Calculations on a (100) slab of monoclinic Al₈Mo₂W (C2/m, No. 12) (13.5 Å film) with GGA-PBEsol yield a work function of 4.13 eV.

With GGA-PBEsol, we obtain for a (112̄0) slab of rhombohedral CuRb₂Cs₃Sb₂ (R3̄m, No. 166) (12.5 Å film) a surface energy of 0.26 J/m2.

With DFT-LDA, we obtain for Sb substituting for Sn (site 2 of 2) in tetragonal Sn₃Pd₁₂Ca (P4/mmm, No. 123) (1 in 6) (remark: doubtful: it includes the strain energy of another functional's geometry) a substitution energy of 0.36 eV.

Calculations on Ru substituting for Si (site 2 of 2) in monoclinic silicon(IV) selenide (P2₁/c, No. 14) (1 in 8) with HISS (remark: doubtful) yield a calculated widest gap near the Fermi level of 1.237 eV. When undoped SiSe2 (phase not stated) is measured, the band gap is 2.4 eV.